Simulation summary

| formula | space group | case | theory | remark | result |
|---|---|---|---|---|---|
| YCu2Sn2 | P4/nmm, #129 | - | DFT-r2SCAN | - | width of the hyperbolic range of photon energy 0.00 eV; chroma C* 3; lightness L* 80.1; redness a* -3; yellowness b* 1; least plasma energy over polarisations 4.09 eV |
| Sr4Ta2O9 | P-3c1 | - | r²SCANh | without LO-TO splitting | highest zone-center phonon frequency 770 cm-1 |
| Y3CoO6 | Cmc21 | temperature: 300 | DFT-HSE06 | without scattering by spins | lattice thermal conductivity in its best direction at 300 K by the Boltzmann equation in HSE06 5.07 W/(m K); mean lattice thermal conductivity with one isotope of each element at 300 K by the Boltzmann equation in HSE06 3.72 W/(m K); lattice thermal conductivity along a at 300 K by the Boltzmann equation in HSE06 3.40 W/(m K); lattice thermal conductivity along b at 300 K by the Boltzmann equation in HSE06 2.69 W/(m K); lattice thermal conductivity along c at 300 K by the Boltzmann equation in HSE06 5.07 W/(m K) |
| sulvanite-type copper tantalum telluride (311) surface | - | - | DFT-r2SCAN | may be polar | surface energy 0.55 J/m2 |
| Hf3ZrN2 (11-1) surface | Pm, #6 | - | DFT-r2SCAN | - | surface energy 2.16 J/m2 |
| Co3Ni (10-10) surface | P6_3/mmc, #194 | - | DFT-r2SCAN | - | work function 4.76 eV |
| Sr3Hf2O7 (100) surface | Cmcm, #63 | - | DFT-r2SCAN | - | ionization energy 4.35 eV |
| Ba5Ta4O15 | P-3m1, #164 | - | DFT-HSE06 | - | calculated least direct gap 4.58 eV |
| Hägg carbide (Fe5C2) | - | (310) facet | DFT-r2SCAN | - | work function 4.33 eV |
| In2AlN3 (313) surface | Cm, #8 | - | DFT-r2SCAN | - | surface energy 1.58 J/m2 |
| Au2ZnAl2 (010) surface | Pmmn, #59 | - | DFT-r2SCAN | - | surface energy 1.05 J/m2 |
| Ga2MoO6 | P4_2/mnm, #136 | - | DFT-HSE06 | - | calculated band gap 2.00 eV |
| NaAuTe (11-24) surface | P6_3/mmc, #194 | - | DFT-r2SCAN | - | ionization energy 4.76 eV |
| MnNi4Zn3 | R-3m, #166 | - | DFT-r2SCAN | - | mean ε2 of the transitions between bands from 800 to 2500 nm 20.9; mean absorption of a small sphere in water from 700 to 1350 nm 6.5 μm² per μm³; mean absorption of a small sphere in water from 400 to 700 nm 20.3 μm² per μm³ |
| Ag2PbCdTe3S (22-1) surface | Cm, #8 | - | r²SCAN+rVV10 | - | surface energy 0.40 J/m2 |
| CdAl4Sb4S | I-4 | - | DFT-r2SCAN | - | density 4.36 g/cm³; energy above competing phases 75 meV/atom; cohesive energy 3.19 eV/atom |
| RaHo2PdO5 | P4/mbm, #127 | - | DFT-r2SCAN | - | density 9.80 g/cm³; energy above competing phases 11 meV/atom |
| LaCu2Sb2 | P4/nmm | (110) surface | r²SCAN+rVV10 | - | surface energy 0.83 J/m2 |
| ScAuGe (10-13) surface | P6_3mc, #186 | - | DFT-r2SCAN | - | surface energy 1.30 J/m2 |
| Sr3Ni2Cu4P6 | Immm | - | isotropic Eliashberg theory in r²SCAN | - | superconducting temperature by isotropic Eliashberg theory 0.0 K |
| Sc5HfN4 | C2/m, #12 | - | DFT-r2SCAN | - | phonon-limited resistivity at 300 K along the best direction in r2SCAN 33.24 μΩ cm; ratio of the highest to the lowest resistivity by direction in r2SCAN 3.00; phonon-limited resistivity at 77 K by Ziman's formula in r2SCAN 4.15 μΩ cm; rise of the phonon-limited resistivity with temperature at 300 K in r2SCAN 0.447 % per K; Drude lifetime of the electrons at 300 K in r2SCAN 14.8 fs; plasma energy in r2SCAN 2.48 eV |
| MgHgCd2Se4 | I-42m, #121 | - | r²SCAN+rVV10 | - | lattice thermal conductivity along a at 300 K by the Boltzmann equation in r2SCAN 1.39 W/(m K); lattice thermal conductivity along b at 300 K by the Boltzmann equation in r2SCAN 1.39 W/(m K); lattice thermal conductivity along c at 300 K by the Boltzmann equation in r2SCAN 1.32 W/(m K); free path beyond which half of the heat is carried at 300 K by the Boltzmann equation in r2SCAN 44.1 nm; mean lattice thermal conductivity with one isotope of each element at 300 K by the Boltzmann equation in r2SCAN 1.38 W/(m K); share of the heat-carrying phonons' scattering that is by four-phonon collisions at 300 K by the Boltzmann equation in r2SCAN 37.6 % |
| (CH3NH3)2ZnBr4 | Cmce, #64 | - | the Bethe-Salpeter equation (on r²SCAN's bands) | - | binding energy of the lowest singlet exciton by the Bethe-Salpeter equation 0.922 eV; height of the first bright exciton above the lowest singlet 237 meV; separation of the lowest singlet from the first that isn't dark 237 meV; total oscillator strength of the first bright exciton 0.67 per nm³; best-polarised oscillator strength of the first bright exciton 2.02 per nm³; height of the lowest singlet exciton above the lowest triplet 182.3 meV |
| Nb3C2 | R-3m | - | rev-vdW-DF2 | - | net magnetic moment 0.00 μB/atom |